formula & theory & ΔE$_f$ relative to the binaries [meV atom⁻¹] \\
\hline
20 um 4H-BP (dopant conc. 3E+15 cm-3) & DFT (PBEsol) & 2.0 \\
doped In$_2$AsP layer (d = 0.85 µm, N = 1·10¹⁵ cm⁻³) & DFT (PBEsol) & 5.9 \\
1.4 µm of AlGaIn2As4, doped to 2e16 cm⁻³ & DFT (PBEsol) & 16.6 \\
Ga$_3$InAs$_4$ with +1.1% applied strain & DFT (PBEsol) & 17.3 \\
In$_2$PSb with −2% applied strain & DFT (PBEsol) & 49.7 \\
AlIn$_3$As$_4$ with −1% applied strain & DFT (PBEsol) & 7.7 \\
20 um, 4E15/cm3 doped 4H-C drift region & DFT (PBEsol) & 9.4 \\
GaIn$_3$As$_4$ with −1.6% applied strain & DFT (PBEsol) & 13.2 \\
0.8 µm of In4AsP3, doped to 2e16 cm⁻³ & DFT (PBEsol) & 4.5 \\
doped Al$_2$AsP layer (d = 1 µm, N = 1·10¹⁵ cm⁻³) & DFT (PBEsol) & 6.9 \\
In$_4$P$_3$Sb with −2% applied strain & DFT (PBEsol) & 41.3 \\
1 × 10¹⁶ cm⁻³ doped 4H-BN with a thickness of 6 µm & DFT (PBEsol) & 6.9 \\
GaIn$_3$PSb$_3$ with −2% applied strain & DFT (PBEsol) & 77.5 \\
0.8 µm of GeSi, doped to 1e16 cm⁻³ & DFT (PBEsol) & 14.4 \\
GaInP$_2$ (thickness 1.06 µm, doping 3e16 cm⁻³) & DFT (PBEsol) & 24.3 \\
2H-Si layer 20 µm thick doped at 4×10¹⁵ cm⁻³ & DFT (PBEsol) & 5.8 \\
AlGaIn2As2Sb2 deformed to −1.2% strain & DFT (PBEsol) & 75.2 \\
2H-SiC drift region with a thickness of 8 µm and a doping level of 2 × 10¹⁵ cm⁻³ & DFT (PBEsol) & 0.6 \\
doped AlGa$_3$P$_4$ layer (d = 2.5 µm, N = 8·10¹⁵ cm⁻³) & DFT (PBEsol) & 3.1 \\
GaP (thickness 1.8 µm, doping 1e16 cm⁻³) & DFT (PBEsol) & 0.0 \\
5 um of 2H-AlGaN$_2$ at a doping level of 1.2E16/cm3 & DFT (PBEsol) & 7.9 \\
doped InP layer (d = 1.1 µm, N = 1·10¹⁵ cm⁻³) & DFT (PBEsol) & 0.0 \\
1.5 µm of Ga4AsP3, doped to 1e15 cm⁻³ & DFT (PBEsol) & 6.5 \\
3C-BN (20 µm thick, doping 6e15 cm⁻³) & DFT (PBEsol) & 0.0 \\
Ga$_3$InAs$_2$Sb$_2$ with +2% applied strain & DFT (PBEsol) & 53.0 \\
doped AlGaAsP layer (d = 1.15 µm, N = 1·10¹⁵ cm⁻³) & DFT (PBEsol) & 24.0 \\
cubic (3C) AlN film 10 microns thick with a dopant density of 4 x 10^16 cm^-3 & DFT (PBEsol) & 22.7 \\
doped Ga$_2$AsP layer (d = 2 µm, N = 1·10¹⁵ cm⁻³) & DFT (PBEsol) & 8.4 \\
InAs at +0.8% strain & DFT (PBEsol) & 0.0 \\
20 um 4H-B$_2$AsP (dopant conc. 4E+15 cm-3) & DFT (PBEsol) & 24.9 \\
Ga$_2$AsSb with +0.5% applied strain & DFT (PBEsol) & 31.5 \\
1.4 µm of Al2GaInP4, doped to 3e16 cm⁻³ & DFT (PBEsol) & 14.7 \\